ruthenium diselenide (RuSe2) in No. 58, uniaxially strained by -1.6% along [010] by GW (G0W0 from PBE) -> calculated VBM–CBM gap 0.71 eV [observed: unstrained RuSe2 (Pa-3): optical gap 1.0 eV (300 K, direct)]
H4MgZnO4 in No. 12, +1.5% axial strain along [010] at fixed cross-section by PET-OMat-S+D3(BJ) (machine-learned potential) -> elastic strain energy 0.873 meV/atom, uniaxial stress σ (positive in tension) 2.282 GPa